{"formula": "lithium orthoborate", "sg": "P2_1/c", "xc": "diffusion Monte Carlo on cohesion (with LDA's fixed nodes)", "DMC atomization energy per atom [eV atom⁻¹]": 5.20}
{"formula": "Mg3SeS2", "sg": "P-3m1", "xc": "diffusion Monte Carlo on cohesion (with LDA's fixed nodes)", "DMC atomization energy per atom [eV atom⁻¹]": 3.82}
{"formula": "C6H2N2TeBr2", "sg": "P21/c", "xc": "diffusion Monte Carlo on cohesion (with LDA's fixed nodes)", "DMC atomization energy per atom [eV atom⁻¹]": 4.78}
{"formula": "H5IO6", "sg": "P21/c", "xc": "diffusion Monte Carlo on cohesion (with LDA's fixed nodes)", "DMC atomization energy per atom [eV atom⁻¹]": 3.07}
{"formula": "Ca3P4", "sg": "Fdd2", "xc": "diffusion Monte Carlo on cohesion (with LDA's fixed nodes)", "DMC atomization energy per atom [eV atom⁻¹]": 3.71}
{"formula": "Rb3HTe", "sg": "Pm-3m", "xc": "diffusion Monte Carlo on cohesion (with LDA's fixed nodes)", "DMC atomization energy per atom [eV atom⁻¹]": 2.26}
{"formula": "CNS2F5", "sg": "P-1", "xc": "diffusion Monte Carlo on cohesion (with LDA's fixed nodes)", "DMC atomization energy per atom [eV atom⁻¹]": 3.43}
{"formula": "BABF", "sg": "P6_3/m", "xc": "diffusion Monte Carlo on cohesion (with LDA's fixed nodes)", "DMC atomization energy per atom [eV atom⁻¹]": 6.25}
{"formula": "B18H16S2", "sg": "P2_1/c", "xc": "diffusion Monte Carlo on cohesion (with LDA's fixed nodes)", "DMC atomization energy per atom [eV atom⁻¹]": 4.31}
{"formula": "Ca2(O2)F2", "sg": "C2/m", "xc": "diffusion Monte Carlo on cohesion (with LDA's fixed nodes)", "DMC atomization energy per atom [eV atom⁻¹]": 4.97}
{"formula": "lithium sulfide", "sg": "P6_3/mmc", "xc": "diffusion Monte Carlo on cohesion (with LDA's fixed nodes)", "DMC atomization energy per atom [eV atom⁻¹]": 3.46, "expt.": "Li2S (antifluorite, Fm-3m): cohesive energy 250.8 kcal/mol"}
{"formula": "MgBe2Se3", "sg": "Cc", "xc": "diffusion Monte Carlo on cohesion (with LDA's fixed nodes)", "DMC atomization energy per atom [eV atom⁻¹]": 3.83}
{"formula": "SrYScTe4", "sg": "Pnma", "xc": "diffusion Monte Carlo on cohesion (with LDA's fixed nodes)", "DMC atomization energy per atom [eV atom⁻¹]": 4.59}
{"formula": "Ba4SrO5", "sg": "R-3m", "xc": "diffusion Monte Carlo on cohesion (with LDA's fixed nodes)", "DMC atomization energy per atom [eV atom⁻¹]": 5.06}
{"formula": "ZrNI", "sg": "R-3m", "xc": "diffusion Monte Carlo on cohesion (with LDA's fixed nodes)", "DMC atomization energy per atom [eV atom⁻¹]": 5.712}
{"formula": "MgAl10O16", "sg": "Cm", "xc": "diffusion Monte Carlo on cohesion (with LDA's fixed nodes)", "DMC atomization energy per atom [eV atom⁻¹]": 6.33}